zirconium nitride in Fm-3m, sulfur trapped by the zirconium vacancy, sulfur with 1 N in its first coordination shell by r²SCAN+rVV10 on rescaled r²SCAN geometries (remark: not checked against measurements; the lowest interstitial has a host atom off its site, which may take a high barrier to reach; in the undisturbed crystal it would dissolve less, bind to vacancies much more strongly and perhaps move faster; the small cell strains the interstitial, raising its energy) => binding energy of interstitial S to the vacancy (positive if they attract, without zero-point energy) 1.93 eV, binding energy of interstitial S to the vacancy (positive if they attract, with zero-point energy from r2SCAN) 1.95 eV
tantalum in P42/mnm, S bound to a monovacancy, lowest-energy Ta site, S coordinated by 8 Ta by RPBE on rescaled r²SCAN geometries (remark: not checked against measurements; includes the vacancy's move to another kind of site) => binding energy of interstitial S to the vacancy (positive if they attract, without zero-point energy) 2.99 eV, binding energy of interstitial S to the vacancy (positive if they attract, with zero-point energy from r2SCAN) 3.02 eV